DFT results

formula & method & remark & substitution energy (Nb taken from solid Nb, Sc returned to solid Sc) [eV] & segregation energy (from the like site 4.9 Å deep, negative if this site is favored) [eV] \\
\hline
Nb_Sc in Al$_3$Sc(111) (Al/Sc-terminated, site depth 2.6 Å) & rev-vdW-DF2 & this method missed its lab check on pure metals & 0.41 & -0.19 \\